Computed values

## Mn3Sc2Ge in Ama2, No. 40
DFT-r2SCAN results
computed VBM–CBM gap: 0.00 eV

## FeMnCeB6 in Pbam, No. 55
DFT-HSE06 results
computed VBM–CBM gap: 0.00 eV

## SnZrSiO6 in Cm, No. 8
r2SCAN+rVV10 results
computed VBM–CBM gap: 2.72 eV

## In3La2N5 in P63/mmc, No. 194
DFT-r2SCAN results
computed VBM–CBM gap: 0.00 eV

## CuK3Sb2 in C2/c, No. 15
DFT-HSE06 results
computed VBM–CBM gap: 1.05 eV

## TcSrO3 in Cmc21, No. 36
DFT-HSE06 results
computed VBM–CBM gap: 2.79 eV

## Cr2Mn2BaF12 in P-4m2, No. 115
DFT-r2SCAN results
computed VBM–CBM gap: 2.29 eV

## V2RuO6 in Pc, No. 7
r2SCAN+U results
computed VBM–CBM gap: 0.23 eV